Computed values

Within ωB97M-V/SMD//B3LYP-D4 with no outer waters, the aqueous species Bi(OH)₂(H₂O)₄⁺ (roughly octahedral, singlet) is found to have an IAO partial charge of Bi of 1.75 e, an IAO group charge averaged over the water ligands of 0.10 e, an IAO group charge averaged over the hydroxide ligands of -0.57 e and a most positive H atomic charge (IAO) of 0.431 e. Within ωB97M-V/SMD//B3LYP-D4 with no outer waters, [Bi(OH)₃]⁰(aq) (trigonal-pyramidal coordination, total spin 0) is found to have an IAO partial charge of Bi of 1.74 e, an IAO group charge averaged over the hydroxide ligands of -0.58 e and a most positive H atomic charge (IAO) of 0.389 e. aqueous [Bi(NO3)(H2O)7]²⁺ (square antiprismatic, singlet, ligand bound by 1 O; ligand, in any protonation state: nitrate) was studied in ωB97M-V/SMD//B3LYP-D4 with no outer waters, where its IAO partial charge of Bi equals 1.85 e, its net charge on the NO$_3$ ligand from IAO population analysis equals -0.79 e, its IAO group charge averaged over the water ligands equals 0.13 e and its most positive H atomic charge (IAO) equals 0.436 e. Within ωB97M-V/SMD//B3LYP-D4 with no outer waters, the triply charged cation [Bi(NH$_3$)$_2$(H$_2$O)$_6$]³⁺ in water (dodecahedral ligand environment, total spin 0) is found to have an IAO partial charge of Bi of 1.75 e, a mean IAO charge per ammine ligand of 0.27 e, an IAO group charge averaged over the water ligands of 0.12 e and a most positive H atomic charge (IAO) of 0.433 e. Within ωB97M-V/SMD//B3LYP-D4 with no outer waters, [Bi(C$_2$H$_5$NO$_2$)(OH)(H$_2$O)$_3$]²⁺ dissolved in water (distorted pentagonal pyramidal, singlet, ligand bound by 2 carboxyl O, protonated at amine N; ligand, in any protonation state: glycinate) is found to have an IAO partial charge of Bi of 1.79 e, an intrinsic atomic orbital charge on the glycinate ligand of 0.32 e, an IAO group charge averaged over the water ligands of 0.14 e, an OH ligand charge (IAO) of -0.53 e and a most positive H atomic charge (IAO) of 0.435 e. the aqueous [Bi(C$_2$O$_4$)(H$_2$O)$_6$]⁺ ion (square antiprismatic, singlet, ligand bound by 2 carboxyl O; ligand, in any protonation state: oxalate) was studied in ωB97M-V/SMD//B3LYP-D4 with no outer waters, where its IAO partial charge of Bi equals 1.81 e, its intrinsic atomic orbital charge on the oxalate ligand equals -1.52 e, its IAO group charge averaged over the water ligands equals 0.12 e and its most positive H atomic charge (IAO) equals 0.433 e.